First-principles data

When intermetallic ZrRuIn₅ (space group P4/mmm) is calculated with r2SCAN, the avg. Bader charge (Zr) is 1.21 e, the avg. Bader charge (Ru) is -0.88 e and the avg. Bader charge (In) is -0.07 e.
We ran r2SCAN on calcium silver indium fluoride (CaAg₂InF₈) (space group P2/m) and found that its normalized volume derivative of the magnetic moment, (V/M)(dM/dV) is 0.02 and its hydrostatic bulk modulus is 90.4 GPa.
When C₆H₁₆F₂N₂O₆SU (space group P1̄) is calculated with r2SCAN+rVV10, the E_hull is 84 meV per atom, the cohesive energy Ec is 4.52 eV atom⁻¹, the ρ is 2.82 g/cm³ and the spin-orbit-corrected formation energy per atom is -0.962 eV atom⁻¹.
When ordered Ba₀.₂₅Sr₀.₇₅ (space group R3̄m) is calculated with r2SCAN, the nearest-neighbour Ba–Sr distance is 4.22 Å and the Sr–Sr nearest-neighbor distance is 4.22 Å.
We ran r2SCAN on intermetallic Nb₂V₃W₆ (space group C2/m) and found that its Nb 4d PDOS per atom integrated over occupied states is 4.4, its centre of gravity of the occupied Nb 4d states with respect to the Fermi energy is -2.03 eV, its V 3d PDOS per atom integrated over occupied states is 3.9, its centre of gravity of the occupied V 3d states with respect to the Fermi energy is -1.50 eV, its W 5d PDOS per atom integrated over occupied states is 5.0 and its centre of gravity of the occupied W 5d states with respect to the Fermi energy is -2.49 eV.
We ran r2SCAN+U on FeGaTeO₆ (space group P3̄1c) and found that its magnetic moment per atom is 0.00 μB per atom.
When Ca2Ag2Si (space group C2/c) is calculated with r2SCAN, the cell volume per atom is 22.4 Å³/atom.
When intermetallic La₇Co₂Zn₂ (space group Cmmm) is calculated with r2SCAN, the Zn–Zn nearest-neighbor distance is 2.44 Å and the nearest-neighbour La–Co distance is 2.71 Å.
When yttrium tin antimonide (Y₆SnSb₅) (space group C2/m) is calculated with r2SCAN+rVV10, the N_4d(EF) of Y in states/(eV·Y atom) is 0.20, the N_5s(EF) of Sn in states/(eV·Sn atom) is 0.002, the N_5p(EF) of Sn in states/(eV·Sn atom) is 0.84, the N_5s(EF) of Sb in states/(eV·Sb atom) is 0.002 and the N_5p(EF) of Sb in states/(eV·Sb atom) is 0.21.
When CoNi2Pt9 (space group P4/mmm) is calculated with r2SCAN, the nearest-neighbour Ni–Pt distance is 2.70 Å, the Pt–Pt nearest-neighbor distance is 2.72 Å and the nearest-neighbour Co–Pt distance is 2.73 Å.
We ran r2SCAN+rVV10 on neptunium chloride (NpCl₄) (space group C2/m) and found that its ΔHf is -2.18 eV atom⁻¹. As measured, NpCl4 (tetragonal, I41/amd) has a formation enthalpy of -992 kJ/mol (298 K).
We ran r2SCAN on intermetallic ScAuGa₂ (space group P4/mmm) and found that its shear modulus μ is 49.1 GPa, its Young's modulus is 127 GPa, its Poisson's ratio σ is 0.29, its ρ is 9.14 g/cm³, its hydrostatic bulk modulus is 103 GPa and its universal anisotropy factor AU is 0.07.
We ran r2SCAN+rVV10 on silver mercury chloride (AgHgCl) (space group Pmn2₁) and found that its electron density-of-states effective mass is 0.81 m_e, its NC (300 K) is 1.8e+19 cm^-3, its splitting between the lowest and second-lowest conduction bands is 0.00 eV, its hole effective mass mh* is 0.24 m_e, its hole DOS effective mass is 0.44 m_e and its Nv at 300 K is 7.2e+18 cm^-3.
When C₁₃H₂₃BN₂ (space group P2₁) is calculated with r2SCAN+rVV10 shifted to the HSE06 gap, the n∞ is 1.69, the high-frequency dielectric constant is 2.86, the index of refraction at 589 nm is 1.71, the long-wavelength Δn is 0.108, the birefringence at 589 nm is 0.120 and the Abbe no. is 44.
When dysprosium chromium oxide (DyCrO₄) (space group I4₁22) is calculated with r2SCAN+U, the Pugh's ratio B/G is 2.76, the longitudinal elastic wave velocity (vl) is 6.01 km/s, the vt is 2.97 km/s, the Debye-averaged speed of sound is 3.34 km/s, the Debye temperature (ΘD) is 421 K and the minimum lattice thermal conductivity is 1.2 W/m·K.
When barium hafnium selenide (Ba₂Hf₃Se₈) (space group C2/m) is calculated with r2SCAN+rVV10, the K0 is 46 GPa.
We ran r2SCAN+U+rVV10 on Rb3Mn2Cl9 (space group C2/c) and found that its Vzz at the Mn nucleus is -4.52 ×10²¹ V/m², its manganese electric field gradient (EFG) asymmetry parameter is 0.44, its size of the Mn NMR quadrupolar coupling CQ is 36.0 MHz and its maximum manganese nuclear quadrupole resonance (NQR) frequency is 10.4 MHz.
When manganese iron aluminum silicide (MnFeAlSi) (space group Pmmm) is calculated with r2SCAN, the nearest-neighbour Fe–Al distance is 2.57 Å and the nearest-neighbour Mn–Si distance is 2.57 Å.
We ran r2SCAN+U on FeIn₂SbO₇ (space group Imma) and found that its maximum sphere-projected spin moment is 4.02 μ_B, its average spin splitting within 1 eV below the valence band maximum is 0.031 eV, its splitting between spin-up and spin-down bands averaged over the bottom 1 eV of empty states is 0.034 eV and its energy change from the most favourable altermagnetic order to the most favourable competing order is 3.0 meV per magnetic atom.
We ran r2SCAN+rVV10 on potassium praseodymium erbium selenide (K₂PrErSe₄) (space group P2/m) and found that its electron density-of-states effective mass is 0.98 m_e, its NC (300 K) is 2.5e+19 cm^-3, its splitting between the lowest and second-lowest conduction bands is 0.05 eV, its hole effective mass mh* is 0.74 m_e, its hole DOS effective mass is 1.3 m_e and its Nv at 300 K is 3.8e+19 cm^-3.
When intermetallic Pd₈Cu₂Bi (space group C2/m) is calculated with r2SCAN, the cell volume per atom is 15.1 Å³/atom.
When intermetallic HfTiNi₄Al₂ (space group P6̄m2) is calculated with r2SCAN, the average interband contribution to Im(ε) in the 800–2500 nm range is 22.
We ran r2SCAN on Am5CmN6 (space group C2/m) and found that its Drude plasma energy ħΩ_p is 2.16 eV, its rms band velocity at the Fermi level is 1.84 ×10⁵ m/s, its ρ0λ product is 20.9 ×10⁻¹⁶ Ω m², its lowest plasma frequency ωp is 2.02 eV, its plasma frequency along the direction where it is highest is 2.30 eV and its ρλ along the most favorable axis is 18.9 ×10⁻¹⁶ Ω m².
We ran r2SCAN+rVV10 on silver gold telluride (Ag₅AuTe₄) (space group C2/m) and found that its nearest-neighbour Au–Te distance is 2.68 Å and its nearest-neighbour Ag–Te distance is 2.79 Å.
When NbO2Cl (space group Pnma) is calculated with r2SCAN+rVV10 shifted to the HSE06 gap, the refractive index at 589 nm for light polarized along a is 2.21, the n (E ∥ b, λ = 589 nm) is 2.32 and the real part of the refractive index for E ∥ c at 589 nm is 2.41.
We ran r2SCAN+rVV10 on gold chromium telluride (AuCrTe₂) (space group R3̄m) and found that its ΔHf is -0.22 eV atom⁻¹.
We ran r2SCAN on Hf2Rh3Pd3 (space group Pmmm) and found that its product of resistivity and electron mean free path along the least favourable axis is 14.6 ×10⁻¹⁶ Ω m² and its spin polarisation of the current is -19 %.
When intermetallic CoPd₂ (space group Immm) is calculated with r2SCAN, the avg. Bader charge (Co) is 0.51 e and the avg. Bader charge (Pd) is -0.26 e.
When KLiSrBr4 (space group P21/m) is calculated with r2SCAN+rVV10, the electron mass 5° off the c-axis is 0.35 m_e, the effective electron mass in the b direction is 0.36 m_e and the mn* at 5° to the bc-plane normal is 0.43 m_e.
When Mn₃Cr₂Nb(PO₄)₆ (space group P1) is calculated with r2SCAN+U, the P 3p PDOS per atom integrated over occupied states is 1.1, the occupied P 3p band center relative to the valence band maximum is -6.62 eV, the O 2p PDOS per atom integrated over occupied states is 5.0 and the occupied O 2p band center relative to the valence band maximum is -4.52 eV.
When manganese vanadium sulfide (Mn₃VS₆) (space group R3) is calculated with HSE06, the computed E_gap is 0.00 eV.
We ran r2SCAN on intermetallic MnPd₄ (space group I4/m) and found that its mean Mn Bader volume is 10.9 Å³ and its mean Pd Bader volume is 15.9 Å³.